DFT results

## CH3I adsorbed on Mo(111)
detailed balance with unit sticking on RPBE//rev-vdW-DF2 results
remark: the same calculation in rev-vdW-DF2 missed its lab check on binding energies
log10 of the rate constant for desorption in s⁻¹ at 200 °C: 10.8
log10 of the rate constant for desorption in s⁻¹ at 300 °C: 11.5
log10 of the rate constant for desorption in s⁻¹ at 400 °C: 11.9